- B33 NiZr(001) surface, 10.2 Å slab: MACE-MPA-0 (machine-learned potential) E$_{surf}$ 1.75 J/m^2
- NiPdCoFe$_{3}$(010) surface (#8), 3.6 Å slab: PBEsol magnetic moment per atom 1.97 μB per atom
- CuPt-ordered In$_{0.5}$Ga$_{0.5}$P(11$\bar{2}$0) surface (#160), 6.0 Å slab: PBE0@PBE calculated minimum direct energy gap 2.055 eV [experiment: bulk In0.5Ga0.5P (CuPt-ordered, R3m): band gap 1.8 eV (298 K, approximate, spontaneously ordered sample)]
- NbIr$_{2}$BiS$_{8}$ (#31): PBE+D3(BJ) ΔH$_{f}$ -0.58 eV atom⁻¹
- SbTiO$_{3}$(11$\bar{2}$0) surface (#160), 5.6 Å slab: LDA (remark: doubtful: it includes the strain energy of another functional's geometry) E$_{surf}$ 0.39 J/m^2
- GaInBP$_{3}$ (#156): PET-OMat-S (machine-learned potential) lowest optical-branch frequency at the BZ center (negative for an imaginary mode) 47.95 cm⁻¹
- Gd8O8SeS3 (P-3m1): PBE ΔH$_{f}$ -3.13 eV atom⁻¹
- Au2Ag7InSn2 (Amm2): r²SCAN (remark: doubtful: it includes the strain energy of another functional's geometry) ΔH$_{f}$ 0.07 eV atom⁻¹
- wurtzite AlP(10$\bar{1}$0) surface (#186), 16.7 Å slab: r2SCAN+D4 ionization potential (IP) 5.90 eV
- ordered Mg$_{0.5}$Zn$_{0.5}$O(100) surface (#65), 11.8 Å slab: PET-OMat-S (machine-learned potential) E$_{surf}$ 2.55 J/m^2
- Al$_{2}$NP (#166): MACE-MPA-0 (machine-learned potential) cell volume per atom 11.8 Å3/atom
- Ga$_{3}$In$_{2}$As$_{3}$N$_{2}$ (#5): PBE (remark: doubtful: it includes the strain energy of another functional's geometry) ΔH$_{f}$ -0.12 eV atom⁻¹
- ZrHf$_{2}$STe$_{4}$Se (#8): r2SCAN+rVV10 (remark: doubtful: it includes the strain energy of another functional's geometry) ΔH$_{f}$ -1.23 eV atom⁻¹
- scheelite-type MoCaO$_{4}$(001) surface (#88), 8.7 Å slab: PBE ionization potential (IP) 7.50 eV
- Ru$_{2}$Cr$_{2}$N (#123): r2SCAN+rVV10 (remark: doubtful) mean density of states in a window of roughly ±0.4 eV centred on E$_{F}$ 1.070 states/eV per atom
- AlGaO$_{3}$ (#146): r²SCAN ΔH$_{f}$ -2.61 eV atom⁻¹
- ordered PdGe$_{0.5}$Si$_{0.5}$ (#31): PBE mean density of states in a window of roughly ±0.4 eV centred on E$_{F}$ 0.291 states/eV per atom
- ordered Li$_{3}$Cd$_{0.5}$Zn$_{0.5}$ (#166), Mn atom occupying a Li lattice site (next to 1 Cd, 10 Li and 3 Zn), substituted fraction x = 1/24: PBEsol energy of substitution 1.02 eV
- Zn$_{2}$MgO$_{3}$ (#44), Mn atom occupying a Zn lattice site, doped with 10% manganese: PBEsol total spin magnetic moment of the cell 5.001 μB, largest atomic spin magnetic moment 4.275 μB
- rhombohedral BiI$_{3}$ (#148), two-dimensional (2D) nanosheet, layer number N = 1: LDA cleavage energy 0.14 J/m^2
- MoWGe$_{2}$Si$_{2}$(010) surface (#38), 9.3 Å slab: PET-OMat-S (machine-learned potential) E$_{surf}$ 1.68 J/m^2
- AlZn(11$\bar{2}$0) surface (#166), 5.7 Å slab: PBE (remark: doubtful: the k-mesh, or the interpolation on it, may be too coarse) mean density of states in a window of roughly ±0.2 eV centred on E$_{F}$ 0.331 states/eV per atom
- ordered Sn$_{0.25}$Ge$_{0.75}$Se (#11), two-dimensional (2D) nanosheet, 2-layer stack: r2SCAN+rVV10 effective mass of electrons 0.21 m_0
- CsRbPdBrCl5 (Imm2): r²SCAN (remark: doubtful) effective mass of electrons 0.76 m_0